{"formula": "cubic diamond (carbon)", "case": "substitutional Pd, q = -1, 3 unpaired spins, without phonon-carrier scattering", "xc": "PBEsol (partly with r2SCAN force constants) + T-matrix and Boltzmann transport", "remark": "the same calculation in r2SCAN missed its lab check on dopants that give free carriers; leaves out scattering by the defect's spin or reorientation; rough, as it's largely extrapolated to long waves; from a small supercell, whose images affect the defect strongly", "κ_lat(300 K) at a defect concentration of 1×10²¹ cm⁻³ [W m⁻¹ K⁻¹]": 120}